Relaxed structures from a DFT study of an O vacancy near the interface of amorphous Al2O3 on ZnO(11-20)

They can include metastable forms and reference structures, such as a clean host or a free molecule. Learned potentials proposed many of the starting structures, and made any amorphous part.

A periodic cell (Al50O138Zn64, charge +2), relaxed in r2SCAN:
252
Lattice="11.2082 0 0 0 10.4233 0 0 0 24.4161" pbc="T T T"
Zn 7.536 2.698 0.256
O 3.936 7.16 0.52
O 9.66 1.741 0.59
Zn 3.818 5.163 0.63
O 7.564 10.053 0.611
Zn 9.552 10.204 0.588
O 7.551 4.594 0.73
Zn 1.857 2.618 0.797
O 1.859 4.617 0.771
O 9.461 7.277 0.847
Zn 1.985 7.912 0.782
Zn 7.628 7.933 0.843
O 1.993 9.814 0.793
Zn 3.735 0.078 0.932
O 3.776 2.085 0.86
Zn 9.303 5.25 0.946
O 6.703 2.082 2.212
Zn 6.711 0.132 2.299
Zn 10.327 2.528 2.254
O 4.713 4.653 2.306
Zn 6.623 5.199 2.264
Zn 4.808 7.798 2.26
O 4.868 9.789 2.33
O 10.376 9.766 2.34
Zn 1.02 10.4 2.33
O 1.018 1.964 2.389
Zn 4.867 2.689 2.407
O 10.393 4.522 2.393
O 1.107 7.179 2.439
O 6.663 7.195 2.37
Zn 10.462 7.811 2.441
Zn 1.022 5.228 2.476
O 9.449 1.966 3.932
Zn 7.592 2.629 3.859
O 3.883 7.205 3.915
O 7.604 9.777 3.888
Zn 3.881 10.404 3.92
Zn 9.461 10.413 3.93
O 3.882 1.964 3.959
Zn 2.005 2.569 3.971
O 2.001 4.547 4.026
O 7.558 4.596 3.952
Zn 3.847 5.231 3.963
Zn 9.434 5.168 4.002
O 9.456 7.146 4.01
Zn 2.018 7.837 4.03
Zn 7.592 7.792 3.978
O 2.009 9.806 3.975
O 6.69 1.95 5.537
Zn 10.403 2.581 5.526
O 4.838 9.77 5.526
Zn 6.699 10.395 5.482
O 1.058 1.947 5.597
Zn 4.824 2.593 5.556
O 4.789 4.567 5.58
O 10.394 4.552 5.624
Zn 1.051 5.182 5.618
Zn 6.654 5.205 5.56
O 1.05 7.155 5.622
O 6.663 7.181 5.626
Zn 4.791 7.791 5.558
Zn 10.389 7.775 5.606
O 10.379 9.754 5.559
Zn 1.026 10.392 5.554
Zn 3.782 10.405 7.034
Zn 7.634 2.606 7.118
O 3.877 1.953 7.181
O 9.483 1.959 7.182
Zn 2.004 2.59 7.177
O 7.601 4.566 7.189
Zn 3.856 5.156 7.197
O 3.834 7.128 7.174
Zn 1.96 7.745 7.245
Zn 7.608 7.74 7.24
O 1.974 9.72 7.152
O 7.658 9.729 7.153
Zn 9.514 10.41 7.183
O 1.98 4.558 7.255
Zn 9.487 5.144 7.253
O 9.473 7.123 7.252
Zn 6.449 0.022 8.409
O 4.737 9.704 8.599
O 1.139 1.94 8.845
O 6.697 1.879 8.76
Zn 10.451 2.431 8.798
Zn 4.818 2.557 8.788
O 4.817 4.518 8.827
Zn 6.676 5.179 8.793
Zn 4.776 7.734 8.774
Zn 10.354 7.853 8.813
O 10.527 9.842 8.77
Zn 1.199 10.385 8.806
O 10.398 4.462 8.9
Zn 1.059 5.13 8.886
O 0.985 7.122 8.902
O 6.669 7.167 8.908
O 7.604 4.391 10.342
O 9.505 1.677 10.431
O 4.021 1.834 10.448
Zn 7.636 2.368 10.379
Zn 2.161 2.524 10.396
O 3.897 7.058 10.408
Zn 2.066 7.731 10.406
O 2.161 9.704 10.386
Zn 4.072 10.257 10.374
O 2.026 4.505 10.493
Zn 3.902 5.098 10.461
O 9.245 8.071 10.46
Zn 9.472 4.66 10.568
Zn 7.314 7.873 10.612
Zn 9.785 10.098 10.569
O 5.642 9.278 11.175
O 1.289 1.781 12.039
Zn 10.588 2.24 11.981
Zn 6.789 5.037 12.047
Zn 4.861 7.676 12.046
Zn 10.437 7.682 12.029
O 6.778 1.763 12.088
Zn 4.877 2.444 12.123
O 10.576 4.248 12.087
O 4.887 4.462 12.123
Zn 1.331 10.216 12.107
Zn 1.157 5.141 12.193
O 1.2 7.187 12.193
O 6.725 6.975 12.329
O 10.659 9.647 12.308
Zn 6.528 10.232 12.552
O 9.286 6.465 13.041
O 8.073 4.099 13.102
O 8.11 9.25 13.123
O 2.867 9.386 13.152
O 9.347 1.52 13.427
O 3.646 1.651 13.449
Al 7.801 2.429 13.424
O 2.458 4.221 13.391
O 3.748 6.767 13.386
Al 2.094 2.483 13.515
Al 2.297 7.758 13.534
Al 9.723 4.806 13.645
Al 4.018 5.026 13.639
Al 7.951 7.521 13.57
Al 9.621 9.913 13.957
Al 3.781 0.066 14.203
O 5.511 10.126 14.313
O 0.616 2.861 14.367
O 0.217 5.555 14.351
O 11.156 0.259 14.663
O 6.787 2.012 14.79
Al 10.425 1.943 14.862
O 4.936 4.228 14.902
O 9.823 8.275 14.862
O 1.342 8.146 15.025
O 9.556 3.697 15.086
Al 11.1 7.086 15.17
O 7.49 7.217 15.245
Al 1.328 4.344 15.32
Al 6.822 0.299 15.382
O 8.579 0.03 15.499
O 2.663 0.252 15.63
O 2.783 5.547 15.705
Al 1.052 9.841 15.729
O 2.495 2.989 15.946
Al 6.147 3.208 15.932
Al 3.786 4.149 16.333
O 4.949 7.723 16.311
O 6.89 4.812 16.384
Al 6.295 6.505 16.43
Al 8.825 7.624 16.448
O 10.204 1.832 16.628
O 10.305 6.621 16.672
Al 10.06 3.589 16.785
Al 3.2 1.55 16.935
O 4.695 2.66 16.937
O 0.408 4.407 16.877
Al 3.471 6.751 16.995
O 6.32 10.412 17.016
Al 9.527 0.19 17.094
O 0.042 9.794 17.218
O 7.26 2.571 17.306
O 4.606 5.399 17.489
O 1.777 6.853 17.73
O 7.407 6.976 17.75
O 8.944 8.906 17.697
Al 5.05 9.1 17.671
O 3.935 0.048 17.867
Al 7.487 4.223 17.917
Al 0.234 5.929 18.006
O 9.215 4.36 18.147
Al 7.006 1.132 18.267
O 2.157 1.586 18.448
O 3.952 7.868 18.475
O 8.688 0.738 18.633
O 2.837 4.148 18.864
Al 7.718 8.303 18.88
Al 11.123 9.03 18.851
Al 1.355 3.058 19.129
Al 4.553 4.521 19.069
O 10.729 7.3 19.137
Al 2.841 0.135 19.238
O 6.315 4.154 19.234
Al 2.407 7.658 19.187
O 6.215 9.234 19.158
O 1.66 9.235 19.336
O 10.901 2.38 19.403
O 0.419 4.742 19.396
Al 10.004 3.943 19.766
O 6.29 1.49 19.946
Al 9.704 1.257 20.107
O 10.408 9.945 20.19
O 8.657 2.783 20.305
O 2.204 6.626 20.506
O 8.187 7.771 20.483
Al 5.73 10.294 20.518
Al 6.991 3.125 20.574
Al 2.374 4.805 20.713
Al 9.819 6.968 20.654
O 3.931 10.31 20.685
O 4.235 4.737 20.803
O 1.819 3.047 20.887
O 9.501 5.235 20.905
O 6.894 4.397 21.821
O 11.054 7.646 21.776
O 6.671 9.662 21.865
O 1.39 0.169 22.031
O 10.135 1.16 21.978
Al 10.891 9.913 21.963
Al 5.308 5.094 22.143
O 5.47 6.855 22.144
Al 7.119 7.795 22.126
Al 1.66 1.972 22.221
Al 1.614 7.093 22.164
O 1.853 5.269 22.393
Al 3.137 10.111 22.369
Al 8.675 4.946 22.51
O 2.939 8.273 22.544
O 3.308 1.575 22.744
O 8.499 6.797 22.765
O 8.786 3.296 23.099
Al 10.116 2.259 23.373
Al 4.586 7.921 23.419
O 0.672 2.769 23.501
O 4.636 4.175 23.524
O 10.171 9.219 23.451
O 6.132 1.574 23.64
O 10.3 5.315 23.604
Al 10.23 7.364 23.566
O 4.527 9.807 23.585
Al 6.37 10.16 23.632
Al 4.562 2.398 23.692
Al 0.844 5.076 23.787
O 6.4 8.241 23.822
O 0.874 6.981 23.928

A periodic cell (Al50O138Zn64, charge +2), relaxed in HSE06:
252
Lattice="11.2082 0 0 0 10.4233 0 0 0 24.4161" pbc="T T T"
Zn 7.543 2.698 0.233
O 3.945 7.159 0.497
O 9.656 1.746 0.564
Zn 3.829 5.156 0.603
O 7.557 10.04 0.597
Zn 9.547 10.208 0.573
O 1.859 4.622 0.74
O 7.565 4.586 0.72
O 3.776 2.083 0.833
Zn 1.854 2.619 0.768
O 9.468 7.28 0.815
Zn 1.995 7.911 0.759
Zn 7.627 7.919 0.814
O 2.001 9.81 0.798
Zn 3.743 0.074 0.908
Zn 9.316 5.248 0.907
O 6.697 2.072 2.219
Zn 10.33 2.523 2.243
Zn 4.82 7.797 2.245
Zn 6.71 0.124 2.29
O 4.718 4.647 2.285
Zn 6.631 5.188 2.251
O 4.861 9.788 2.324
O 10.372 9.771 2.335
Zn 1.022 10.401 2.324
O 1.023 1.967 2.368
Zn 4.861 2.68 2.387
O 10.395 4.521 2.364
Zn 1.026 5.224 2.45
O 1.112 7.178 2.417
O 6.674 7.19 2.35
Zn 10.467 7.813 2.41
O 9.455 1.959 3.926
Zn 7.595 2.62 3.858
O 7.57 4.591 3.939
Zn 3.856 5.223 3.945
O 3.897 7.202 3.907
O 7.6 9.776 3.895
Zn 3.879 10.4 3.921
Zn 9.462 10.404 3.939
O 3.883 1.963 3.95
Zn 2.004 2.567 3.959
O 2.005 4.548 4.001
Zn 9.446 5.163 3.979
O 9.475 7.147 3.99
Zn 2.029 7.828 4.005
Zn 7.606 7.787 3.958
O 2.003 9.801 3.976
O 6.691 1.945 5.543
Zn 10.402 2.564 5.53
Zn 6.664 5.197 5.543
Zn 4.811 7.787 5.549
O 4.822 9.769 5.538
Zn 6.688 10.39 5.491
O 1.062 1.944 5.589
Zn 4.82 2.586 5.554
O 10.404 4.54 5.599
O 4.798 4.565 5.567
Zn 1.063 5.169 5.605
O 1.075 7.148 5.611
O 6.684 7.177 5.611
Zn 10.414 7.774 5.585
O 10.371 9.758 5.595
Zn 1.025 10.391 5.553
Zn 7.643 2.581 7.126
Zn 3.778 10.387 7.065
O 3.881 1.94 7.183
O 9.495 1.927 7.198
Zn 2.005 2.566 7.183
O 2.004 4.538 7.234
O 7.616 4.548 7.169
Zn 3.871 5.164 7.188
Zn 9.496 5.153 7.22
O 3.892 7.139 7.189
O 9.489 7.137 7.226
Zn 2.016 7.74 7.218
Zn 7.626 7.753 7.217
O 1.948 9.723 7.173
O 7.622 9.742 7.189
Zn 9.492 10.379 7.23
Zn 6.434 0.049 8.466
O 4.724 9.725 8.651
O 1.104 1.901 8.839
O 6.714 1.908 8.801
Zn 10.448 2.533 8.787
Zn 4.813 2.552 8.793
O 4.814 4.515 8.824
Zn 6.669 5.127 8.76
Zn 10.432 7.729 8.815
Zn 4.813 7.76 8.82
Zn 1.124 10.345 8.81
O 10.426 4.503 8.858
Zn 1.096 5.13 8.866
O 1.089 7.118 8.877
O 6.711 7.152 8.898
O 10.405 9.722 8.899
O 9.537 1.809 10.444
O 3.978 1.884 10.444
Zn 2.112 2.515 10.4
Zn 7.663 2.49 10.406
O 7.632 4.496 10.361
O 3.92 7.042 10.416
O 9.506 7.098 10.445
Zn 2.097 7.734 10.432
O 2.061 9.709 10.415
Zn 3.963 10.308 10.41
O 2.022 4.497 10.491
Zn 3.9 5.087 10.467
Zn 9.53 5.055 10.512
Zn 7.595 7.312 10.574
Zn 9.944 10.357 10.637
O 5.376 9.413 11.352
Zn 10.582 2.411 12.016
Zn 4.877 7.703 12.047
O 1.253 1.79 12.063
O 6.785 1.801 12.094
Zn 4.862 2.431 12.126
O 10.549 4.362 12.084
O 4.869 4.46 12.147
Zn 6.761 4.984 12.1
Zn 10.491 7.593 12.083
Zn 1.166 5.137 12.196
O 1.243 7.175 12.223
Zn 1.296 10.222 12.173
O 6.762 6.967 12.308
O 10.586 9.574 12.262
Zn 6.5 10.247 12.572
O 8.074 4.107 13.14
O 8.086 9.254 13.127
O 9.29 6.502 13.205
O 2.8 9.395 13.212
O 9.344 1.53 13.415
O 3.623 1.644 13.446
Al 7.8 2.438 13.444
O 2.449 4.225 13.408
O 3.77 6.779 13.407
Al 2.086 2.487 13.542
Al 7.924 7.541 13.608
Al 2.307 7.745 13.576
Al 9.717 4.821 13.677
Al 4.003 5.036 13.662
Al 9.581 9.914 13.977
Al 3.761 0.07 14.217
O 0.598 2.871 14.366
O 0.221 5.561 14.38
O 5.486 10.154 14.368
O 11.147 0.252 14.618
O 6.774 2.031 14.801
Al 10.414 1.94 14.855
O 4.929 4.236 14.914
O 9.812 8.323 14.926
O 1.315 8.136 15.042
O 9.555 3.687 15.096
Al 11.062 7.089 15.177
Al 1.323 4.356 15.32
O 7.458 7.252 15.274
Al 6.799 0.328 15.409
O 8.559 0.064 15.5
O 2.631 0.268 15.637
O 2.787 5.555 15.706
Al 1.028 9.839 15.714
O 2.494 2.994 15.924
Al 6.131 3.224 15.943
Al 3.775 4.158 16.337
O 4.942 7.729 16.331
O 6.88 4.824 16.392
Al 6.283 6.513 16.457
Al 8.81 7.632 16.467
O 10.214 1.823 16.619
O 10.277 6.612 16.677
Al 10.072 3.578 16.786
Al 3.186 1.558 16.931
O 0.412 4.404 16.881
O 4.678 2.678 16.951
Al 3.466 6.757 17.005
O 6.324 10.42 17.042
Al 9.517 0.195 17.09
O 0.024 9.802 17.204
O 7.247 2.577 17.304
O 4.603 5.409 17.494
O 1.767 6.851 17.722
O 8.935 8.916 17.709
Al 5.039 9.106 17.675
O 7.407 6.979 17.763
O 3.928 0.058 17.852
Al 7.488 4.223 17.913
Al 0.225 5.93 17.998
O 9.214 4.351 18.135
Al 7.01 1.144 18.274
O 2.156 1.593 18.446
O 3.925 7.885 18.47
O 8.692 0.75 18.626
Al 11.105 9.037 18.834
O 2.834 4.152 18.855
Al 7.707 8.311 18.884
Al 1.355 3.066 19.124
Al 4.551 4.511 19.057
O 10.727 7.308 19.128
Al 2.835 0.134 19.22
O 6.313 4.15 19.227
Al 2.38 7.665 19.173
O 6.199 9.224 19.161
O 1.644 9.245 19.315
O 10.902 2.39 19.392
O 0.416 4.747 19.39
Al 10.004 3.947 19.752
O 6.296 1.488 19.947
Al 9.71 1.266 20.096
O 10.403 9.952 20.179
O 8.661 2.787 20.292
O 2.198 6.631 20.49
O 8.184 7.778 20.479
Al 5.722 10.295 20.509
Al 6.997 3.126 20.562
Al 9.814 6.975 20.642
Al 2.374 4.812 20.696
O 3.926 10.314 20.664
O 4.234 4.741 20.785
O 1.82 3.055 20.877
O 9.494 5.243 20.879
O 6.895 4.391 21.808
O 11.052 7.648 21.759
O 6.663 9.659 21.851
Al 10.891 9.921 21.946
O 1.392 0.168 22.012
O 10.141 1.166 21.959
Al 5.311 5.087 22.122
O 5.473 6.846 22.131
Al 1.614 7.099 22.142
Al 7.115 7.792 22.108
Al 1.663 1.967 22.2
Al 3.138 10.11 22.346
O 1.858 5.28 22.374
Al 8.682 4.949 22.483
O 2.943 8.274 22.523
O 3.31 1.568 22.722
O 8.499 6.795 22.745
O 8.802 3.306 23.075
Al 10.125 2.264 23.353
Al 4.588 7.92 23.396
O 10.175 9.226 23.43
O 0.678 2.748 23.482
O 4.641 4.162 23.497
Al 10.233 7.372 23.538
O 6.132 1.566 23.629
O 10.312 5.324 23.572
O 4.527 9.803 23.564
Al 6.369 10.153 23.615
Al 4.563 2.388 23.669
Al 0.852 5.102 23.765
O 6.398 8.239 23.796
O 0.877 6.992 23.901

A periodic cell (Al50O138Zn64, charge +1, net moment 1 μB), relaxed in HSE06:
252
Lattice="11.2082 0 0 0 10.4233 0 0 0 24.4161" pbc="T T T"
Zn 7.547 2.698 0.252
O 3.947 7.163 0.505
O 9.641 1.746 0.575
Zn 3.834 5.158 0.615
O 7.552 10.044 0.604
Zn 9.542 10.209 0.587
O 1.858 4.635 0.748
O 7.561 4.594 0.725
O 3.773 2.087 0.834
Zn 1.849 2.623 0.774
O 9.467 7.294 0.828
Zn 2.001 7.923 0.779
Zn 7.623 7.93 0.826
O 2 9.82 0.809
Zn 3.744 0.078 0.918
Zn 9.311 5.258 0.92
O 6.701 2.076 2.221
Zn 6.712 0.125 2.309
Zn 10.328 2.524 2.253
O 4.72 4.648 2.293
Zn 6.635 5.19 2.267
Zn 4.823 7.802 2.262
O 4.861 9.792 2.33
O 10.372 9.776 2.342
Zn 1.022 10.408 2.342
O 1.022 1.974 2.376
Zn 4.862 2.679 2.394
O 10.393 4.525 2.369
O 1.113 7.18 2.424
O 6.677 7.194 2.36
Zn 10.468 7.819 2.428
Zn 1.023 5.226 2.467
O 9.456 1.957 3.928
Zn 7.593 2.613 3.876
O 7.57 4.588 3.946
O 3.899 7.2 3.912
O 7.596 9.781 3.914
Zn 3.884 10.399 3.941
O 3.885 1.963 3.951
Zn 2.006 2.567 3.97
O 2.007 4.549 4.007
Zn 3.859 5.222 3.96
Zn 9.445 5.162 3.994
O 9.476 7.146 3.997
Zn 2.032 7.829 4.02
Zn 7.606 7.793 3.978
O 2.007 9.801 3.98
Zn 9.461 10.401 3.958
O 6.691 1.944 5.544
Zn 10.401 2.554 5.543
O 4.825 9.759 5.541
Zn 6.691 10.384 5.546
O 1.064 1.938 5.587
Zn 4.823 2.578 5.566
O 10.408 4.533 5.601
O 4.798 4.558 5.57
Zn 1.066 5.167 5.62
Zn 6.67 5.179 5.569
O 1.082 7.146 5.618
O 6.688 7.161 5.616
Zn 4.819 7.781 5.563
Zn 10.416 7.766 5.602
O 10.391 9.75 5.59
Zn 1.048 10.382 5.582
Zn 3.845 10.378 7.117
O 3.885 1.936 7.186
O 9.491 1.91 7.19
Zn 7.625 2.541 7.163
Zn 2.013 2.554 7.183
O 2.012 4.53 7.234
O 7.61 4.52 7.185
Zn 9.488 5.126 7.232
Zn 3.884 5.15 7.207
O 3.897 7.128 7.193
O 9.492 7.109 7.226
Zn 2.026 7.747 7.23
Zn 7.63 7.743 7.232
O 1.991 9.728 7.189
O 7.629 9.726 7.19
Zn 9.496 10.355 7.234
O 4.804 9.722 8.681
Zn 6.628 10.323 8.737
O 6.717 1.846 8.815
O 1.101 1.899 8.822
Zn 4.85 2.515 8.793
Zn 10.43 2.499 8.798
O 4.833 4.491 8.824
Zn 6.691 5.146 8.795
Zn 10.431 7.72 8.823
Zn 4.829 7.757 8.819
Zn 1.103 10.339 8.821
O 10.424 4.478 8.86
Zn 1.084 5.119 8.861
O 1.093 7.105 8.872
O 6.721 7.146 8.912
O 10.431 9.703 8.871
O 9.508 1.763 10.423
Zn 2.115 2.527 10.363
Zn 7.652 2.454 10.412
O 7.644 4.435 10.35
O 3.919 7.03 10.408
Zn 2.099 7.726 10.423
O 2.078 9.696 10.399
Zn 3.967 10.312 10.403
O 3.976 1.892 10.451
O 2.02 4.505 10.485
Zn 3.907 5.073 10.456
Zn 9.504 5.07 10.5
O 9.516 7.079 10.456
Zn 7.638 7.726 10.531
Zn 9.569 10.212 10.554
O 5.344 9.422 11.396
Zn 10.541 2.376 11.949
O 1.22 1.794 12.009
Zn 6.8 5.033 12.034
Zn 4.898 7.678 12.022
O 6.776 1.812 12.135
Zn 4.864 2.455 12.132
O 10.538 4.343 12.08
O 4.9 4.482 12.131
Zn 10.482 7.621 12.078
Zn 1.24 10.216 12.108
Zn 1.153 5.145 12.198
O 1.245 7.193 12.239
O 10.54 9.608 12.214
O 6.79 7.003 12.274
Zn 6.511 10.263 12.567
O 8.062 4.13 13.145
O 8.08 9.263 13.167
O 2.779 9.436 13.202
O 2.476 4.215 13.344
O 9.3 6.518 13.257
O 9.344 1.528 13.436
O 3.602 1.665 13.443
Al 2.064 2.5 13.434
O 3.797 6.785 13.409
Al 7.803 2.461 13.467
Al 4.016 5.028 13.644
Al 7.906 7.545 13.582
Al 2.349 7.774 13.555
Al 9.713 4.82 13.663
Al 9.618 9.964 13.902
Al 3.741 0.098 14.22
O 0.656 2.861 14.388
O 0.259 5.525 14.361
O 5.468 10.178 14.39
O 11.169 0.283 14.611
O 9.989 8.381 14.831
O 6.838 2.03 14.859
Al 10.445 1.965 14.854
O 4.914 4.182 14.89
O 9.567 3.684 15.076
Al 11.173 7.069 15.124
O 1.405 8.134 15.063
O 7.553 7.369 15.333
Al 6.799 0.318 15.423
Al 1.313 4.322 15.373
O 8.558 10.39 15.514
O 2.623 0.276 15.664
O 2.789 5.541 15.682
Al 1.02 9.837 15.707
Al 6.18 3.25 15.974
O 2.463 3.02 16.067
Al 3.798 4.139 16.32
O 6.875 4.894 16.267
O 4.997 7.735 16.339
Al 9.018 7.844 16.265
Al 6.351 6.574 16.432
O 10.162 1.821 16.606
O 10.33 6.694 16.622
Al 9.962 3.576 16.805
O 4.71 2.654 16.943
O 0.325 4.403 16.881
Al 3.191 1.566 16.963
Al 3.463 6.732 16.986
O 6.328 0.093 17.079
Al 9.473 0.2 17.094
O 11.152 9.759 17.198
O 7.307 2.78 17.364
O 4.546 5.366 17.504
O 1.749 6.809 17.715
O 8.758 8.825 17.683
Al 5.032 9.119 17.68
O 3.927 0.061 17.87
Al 7.432 4.611 17.936
Al 0.184 5.92 17.984
O 7.224 6.624 18.004
Al 7.038 1.294 18.241
O 9.197 4.464 18.153
O 3.887 7.883 18.418
O 2.153 1.581 18.49
O 8.685 0.756 18.614
O 2.803 4.145 18.925
Al 7.626 8.121 18.878
Al 11.121 9.038 18.857
Al 1.335 3.063 19.141
Al 4.516 4.521 19.086
O 10.701 7.318 19.119
Al 2.363 7.638 19.149
Al 2.841 0.124 19.239
O 6.273 4.194 19.247
O 6.168 9.122 19.15
O 1.648 9.232 19.304
O 10.873 2.405 19.354
O 0.4 4.76 19.402
Al 9.982 3.968 19.743
O 6.303 1.493 19.923
Al 9.701 1.278 20.087
O 10.403 9.965 20.174
O 8.659 2.794 20.3
Al 6.992 3.153 20.528
O 2.19 6.638 20.494
O 8.177 7.753 20.495
Al 5.752 10.274 20.462
Al 9.815 6.976 20.648
Al 2.345 4.808 20.711
O 3.948 10.301 20.663
O 4.207 4.745 20.821
O 1.757 3.055 20.91
O 9.491 5.249 20.899
O 6.897 4.388 21.814
O 11.05 7.666 21.757
O 6.664 9.659 21.84
Al 10.889 9.923 21.946
O 1.401 0.15 22.005
O 10.149 1.173 21.956
Al 5.311 5.084 22.132
O 5.478 6.843 22.145
Al 1.616 7.116 22.142
Al 7.115 7.791 22.115
Al 1.654 1.949 22.216
Al 3.157 10.109 22.341
O 1.841 5.298 22.386
Al 8.677 4.952 22.496
O 2.954 8.276 22.525
O 3.314 1.565 22.715
O 8.497 6.798 22.767
O 8.815 3.315 23.094
Al 10.126 2.258 23.364
Al 4.592 7.922 23.403
O 10.164 9.237 23.431
O 0.68 2.698 23.514
O 4.645 4.162 23.511
Al 10.223 7.385 23.549
O 6.134 1.569 23.636
O 10.317 5.342 23.591
O 4.53 9.806 23.572
Al 6.37 10.159 23.61
Al 4.563 2.387 23.672
Al 0.854 5.155 23.792
O 6.402 8.248 23.798
O 0.876 7.027 23.907
